Simulation summary

Compound, Space group, Theory, Largest Pockels coefficient [pm/V], Largest n3r [pm/V], Largest n3r over the permittivity along the field [pm/V]
Sr₃Ga₃Ge₂SbO₁₄, P321, r2SCAN meta-GGA, 1.10, 6.36, 0.59
BaSbAsO₆, P312, r2SCAN meta-GGA, 0.56, 3.58, 0.33
MgInAlO₄, P4₁22, r2SCAN meta-GGA, 0.02, 0.14, 0.01
Ta9NbO25, I-4, r2SCAN meta-GGA, 0.57, 5.67, 0.17
BaAl(BO₃)F₂, P6̄2c, r2SCAN meta-GGA, 1.18, 5.26, 0.60
BiGaTeO6, P312, r2SCAN meta-GGA, 1.96, 19.7, 0.91
ordered In₀.₅Al₀.₅Sb, R3m, r2SCAN and r2SCAN+rVV10, 4.02, 169, 12.4
Sr₆Bi₂O₁₁, P1, r2SCAN meta-GGA, 2.10, 16.4, 1.32